Computed values

Calculations on wurtzite ZnO with Ce on 4.17% of the cation sites and compensating vacancies on 4.17% of the cation sites (stress-free, one quasi-random Zn44Ce2O48 cell, uniform polarization reversal through the layered hexagonal structure) with r2SCAN+rVV10 (remark: includes an atom's hop to another site) yield an average anion displacement relative to the cations of 1.291 angstrom and a mean effective charge of an anion over its switching displacement of -2.01 e.
Calculations on polar o-HfO2 with 12.5% of the cations replaced by Sc and 3.12% of the O sites left vacant as compensation ((001) film, -2% biaxial strain, Hf28Sc4O62 SQS cell, homogeneous polarization switching via the tetragonal phase) with r2SCAN+rVV10 (remark: the tetragonal structure is distorted) yield an average anion displacement relative to the cations of 0.479 angstrom and a mean effective charge of an anion over its switching displacement of -2.02 e.
With r2SCAN+rVV10, we obtain for polar o-Hf0.5Zr0.5O2 with 6.25% of the cations replaced by Er and 1.56% of the O sites left vacant as compensation ((001) film, +2% biaxial strain, Hf15Zr15Er2O63 SQS cell, homogeneous polarization switching via the tetragonal phase) (remark: the tetragonal structure is no minimum here, so the path may pass by others) an average anion displacement relative to the cations of 0.496 angstrom and a mean effective charge of an anion over its switching displacement of -1.87 e.
With r2SCAN+rVV10, we obtain for HfO2:(Sc,V) in the polar Pca2₁ phase, on 3.12% and 3.12% of cation sites respectively (no applied stress, one quasirandom Hf30ScVO64 supercell, single-domain homogeneous reversal, Pbcm-mediated, O crossing from one side of the cation planes to the other) an average anion displacement relative to the cations of 0.722 angstrom and a mean effective charge of an anion over its switching displacement of -2.05 e.